Computed values

Formula & Space group & Functional & Remark & Highest Γ-point phonon frequency [cm⁻¹] \\
\hline
Ga$_2$Mn$_2$Y$_2$B & C2/m, No. 12 & PET-OMat-S (machine-learned potential) & without LO-TO splitting & 553 \\
InTi$_2$ & Cmcm, No. 63 & MACE-MPA-0 (machine-learned potential) & without LO-TO splitting & 221 \\
InLu$_2$Si$_2$ & Immm, No. 71 & PET-OMat-S (machine-learned potential) & without LO-TO splitting & 405 \\
NiCoFe$_2$Mn & P4mm, No. 99 & PET-OMat-S (machine-learned potential) & without LO-TO splitting & 289 \\